Task: estimate the HSE06 result for CuLuS₂ [No. 62].
Answer: calculated least direct gap 2.83 eV, density 6.24 g/cm³ and energy above competing phases -16 meV/atom

Q: What does r2SCAN give for Sc2OsCu [Fm-3m]?
A: The shear modulus is 56 GPa and the Young's modulus is 147 GPa.

Q: What does r2SCAN give for BeIn2S4 [I-42m]?
A: The density is 3.81 g/cm³.

Q: What does PBE give for BiCs₃Te₃ [No. 36]?
A: The net magnetic moment is 0.00 μB/atom.

Task: estimate the r2SCAN result for BaAlF5 [P212121].
Answer: net magnetic moment 0.00 μB/atom

Q: What does PBE give for NbNdBa₂O₆ [No. 12]?
A: The formation energy is -3.00 eV/atom.

Task: estimate the r2SCAN+rVV10 result for TaOsTe₄ [No. 12].
Answer: density 9.19 g/cm³, energy above competing phases 12 meV/atom, cohesive energy 4.77 eV/atom and states at Fermi level 0.38 per eV per atom

Q: What does HSE06 give for K₂SO₄ [No. 186]?
A: The calculated least direct gap is 6.65 eV.